Calculated properties

* BaTeI (Immm), (010) surface, 16.2 Å film: HSE ⟨d_NN⟩ 3.234 Å, height difference between the highest and lowest nuclei in the film 16.09 Å, closest atom–atom distance 2.767 Å
* Mo1 Se1 Te3 W1 (Pmn21, #31), sheet, layer number N = 1: r2SCAN+rVV10 ⟨d_NN⟩ 2.628 Å, height difference Δz between the highest and lowest atoms 3.670 Å, unit-cell parameter a 3.475 Å, b-axis length 6.021 Å
* Ni2 Pd1 Sc3(110) surface (P4/mmm, #123), 8.9 Å slab: r²SCAN ⟨d_NN⟩ 2.610 Å, height difference between the highest and lowest nuclei in the film 6.889 Å, closest atom–atom distance 2.490 Å
* Ge2 Mo1 Zr2(100) surface (P4/mbm, #127), 13.6 Å slab: r²SCAN ⟨d_NN⟩ 2.649 Å, height difference between the highest and lowest nuclei in the film 12.51 Å, closest atom–atom distance 2.544 Å
* Al1 Ce2 Ru2(010) surface (Cmce, #64), 9.9 Å slab: r²SCAN ⟨d_NN⟩ 2.516 Å, height difference between the highest and lowest nuclei in the film 8.848 Å, closest atom–atom distance 2.470 Å
* manganese metal(111) surface (Pm-3n, #223), 5.4 Å slab: GGA-PBEsol (remark: doubtful) ⟨d_NN⟩ 2.310 Å, height difference between the highest and lowest nuclei in the film 5.169 Å, closest atom–atom distance 2.275 Å
* Al8 Nb3(100) surface (C2/m, #12), 9.2 Å slab: r²SCAN ⟨d_NN⟩ 2.683 Å, height difference between the highest and lowest nuclei in the film 8.426 Å, closest atom–atom distance 2.637 Å
* Fe4 Ga1 Ti3(110) surface (P4/mmm, #123), 4.1 Å slab: GGA-PBEsol (remark: doubtful) ⟨d_NN⟩ 2.394 Å, height difference between the highest and lowest nuclei in the film 3.001 Å, closest atom–atom distance 2.368 Å
* Bi5SbS2Te7 (Cm), sheet, 1 layer: r2SCAN+D3(BJ) ⟨d_NN⟩ 2.939 Å, height difference Δz between the highest and lowest atoms 7.712 Å, unit-cell parameter a 4.270 Å, b-axis length 22.16 Å
* Hf1 In1 Ir2(100) surface (I4/mmm, #139), 8.6 Å slab: r²SCAN ⟨d_NN⟩ 2.723 Å, height difference between the highest and lowest nuclei in the film 7.354 Å, closest atom–atom distance 2.627 Å
* Cr4 Ni5 Rh4(110) surface (I4/m, #87), 19.4 Å slab: r²SCAN ⟨d_NN⟩ 2.479 Å, height difference between the highest and lowest nuclei in the film 19.29 Å, closest atom–atom distance 2.441 Å
* Al2 B6 Mg1, (10-10) film, ~14 Å slab cut parallel to {11-20} of the hexagonal parent structure, with In occupying the outermost Al sites: GGA-PBEsol ⟨d_NN⟩ 1.935 Å, height difference Δz between the highest and lowest atoms 13.32 Å, separation between a replacement atom and the closest atom in the rest of the thin film 2.517 Å
* Mn2Rh3Ge (P-3m1), (11-20) surface, 4.2 Å film: GGA-PBEsol ⟨d_NN⟩ 2.536 Å, height difference between the highest and lowest nuclei in the film 2.329 Å, closest atom–atom distance 2.523 Å
* Al2 B2 Fe3(100) surface (Cmmm, #65), 5.8 Å slab: GGA-PBEsol ⟨d_NN⟩ 2.093 Å
* Ir8Rh, (100) film, about 8 Å thick ({110} on the underlying cubic axes), with Ni for the outermost Ir: GGA-PBEsol ⟨d_NN⟩ 2.479 Å, height difference Δz between the highest and lowest atoms 6.199 Å, separation between a replacement atom and the closest atom in the rest of the thin film 2.434 Å
* Co1 Pt1(001) surface (P4/nmm, #129), 21.7 Å slab: GGA-PBEsol ⟨d_NN⟩ 2.521 Å, height difference between the highest and lowest nuclei in the film 19.53 Å, closest atom–atom distance 2.438 Å
* boron monoselenide (R-3m, #166), sheet, 4 ML: r2SCAN+D3(BJ) ⟨d_NN⟩ 1.885 Å, height difference Δz between the highest and lowest atoms 24.72 Å, average interlayer distance d 7.067 Å
* Ge1 Hf1 O8 Sn2(010) surface (Cmmm, #65), 10.0 Å slab: HSE ⟨d_NN⟩ 1.927 Å, height difference between the highest and lowest nuclei in the film 9.300 Å, closest atom–atom distance 1.799 Å
* SrMgZn2Si2 (P-3m1), (11-20) surface, 6.3 Å film: r²SCAN ⟨d_NN⟩ 2.641 Å, height difference between the highest and lowest nuclei in the film 4.500 Å, closest atom–atom distance 2.460 Å
* Cu13 Pt2(010) surface (P-1, #2), 10.7 Å slab: r²SCAN ⟨d_NN⟩ 2.479 Å, height difference between the highest and lowest nuclei in the film 10.07 Å, closest atom–atom distance 2.407 Å
* N1 Si1 Zr3(100) surface (Cmcm, #63), 3.4 Å slab: r²SCAN ⟨d_NN⟩ 2.211 Å, height difference between the highest and lowest nuclei in the film 2.483 Å, closest atom–atom distance 2.027 Å
* Ti2AlN (P63/mmc), (10-10) surface, 10.3 Å film: r²SCAN ⟨d_NN⟩ 2.222 Å, height difference between the highest and lowest nuclei in the film 9.239 Å, closest atom–atom distance 2.007 Å
* Bi3 S6 Sb1(100) surface (Cmc21, #36), 10.9 Å slab: HSE ⟨d_NN⟩ 2.524 Å, height difference between the highest and lowest nuclei in the film 9.924 Å, closest atom–atom distance 2.417 Å
* titanium monosilicide(010) surface (Cmcm, #63), 9.3 Å slab: r²SCAN ⟨d_NN⟩ 2.531 Å, height difference between the highest and lowest nuclei in the film 6.908 Å, closest atom–atom distance 2.514 Å
* Al4 Au1 Pd1(101) surface (P4/mmm, #123), 13.7 Å slab: r²SCAN ⟨d_NN⟩ 2.534 Å, height difference between the highest and lowest nuclei in the film 11.53 Å, closest atom–atom distance 2.496 Å
* Se4 Ti5(001) surface (I4/m, #87), 5.1 Å slab: r²SCAN ⟨d_NN⟩ 2.510 Å, height difference between the highest and lowest nuclei in the film 3.798 Å, closest atom–atom distance 2.499 Å
* TiRhZn (P-3m1), (11-20) surface, 4.3 Å film: r²SCAN ⟨d_NN⟩ 2.417 Å, height difference between the highest and lowest nuclei in the film 2.272 Å, closest atom–atom distance 2.312 Å
* Cu2 La1 P2(100) surface (I4/mmm, #139), 11.6 Å slab: r²SCAN ⟨d_NN⟩ 2.423 Å, height difference between the highest and lowest nuclei in the film 9.897 Å, closest atom–atom distance 2.212 Å
* Ga1 La1 Pd2(11-20) surface (R-3m, #166), 6.6 Å slab: r²SCAN ⟨d_NN⟩ 2.652 Å, height difference between the highest and lowest nuclei in the film 4.459 Å, closest atom–atom distance 2.525 Å
* Au1 Ba1 Sn1(11-20) surface (P-6m2, #187), 4.9 Å slab: GGA-PBEsol ⟨d_NN⟩ 2.889 Å, height difference between the highest and lowest nuclei in the film 3.085 Å, closest atom–atom distance 2.729 Å
* La1 Mg1 Sn1(100) surface (I4/mmm, #139), 4.5 Å slab: r²SCAN ⟨d_NN⟩ 3.026 Å, height difference between the highest and lowest nuclei in the film 2.664 Å, closest atom–atom distance 2.931 Å
* C4 Hf2 Si1 Zr1(11-20) surface (P3m1, #156), 7.0 Å slab: HSE ⟨d_NN⟩ 2.003 Å, height difference between the highest and lowest nuclei in the film 5.387 Å, closest atom–atom distance 1.788 Å